optB86b-vdW predicts that PbBi2O4 (space group R-3m) has a net magnetization of 0.0 μB per atom.
DD-r2SCANH with spin-orbit coupling predicts that monoclinic LiYSnWO6 (space group #4) has a calculated energy gap of 3.0 eV.
r2SCAN gives rhombohedral Sr15GeO16 (space group #160) a net magnetization of 0.0 μB per atom.
r2SCAN predicts that tetragonal MgTaN2 (space group #141) has a net magnetization of 0.0 μB per atom.
r2SCAN gives BaSr4O5 (space group R-3m) an incompressibility of 87 GPa.
r2SCAN predicts that tetragonal Ba3VO5 (space group #123) has a formation energy from the elements of -2.9 eV per atom.
r2SCAN+rVV10 gives orthorhombic potassium sulfide (space group #62) a theoretical density of 2.05 g/cm³, a formation energy with respect to competing phases of 7 meV per atom and an atomisation energy per atom of 2.90 eV per atom. Experimentally, K2S (Fm-3m) has a cohesive energy of 199.9 kcal/mol (experimental atomization energy per formula unit). Experimentally, K2S (cubic, Fm-3m) has a density of 1.74 g/cm³ (298 K).
r2SCAN predicts that tetragonal ordered Na0.4Li1.6O (space group #129) has a theoretical density of 2.30 g/cm³, a formation energy with respect to competing phases of 7 meV per atom and an atomisation energy per atom of 3.78 eV per atom.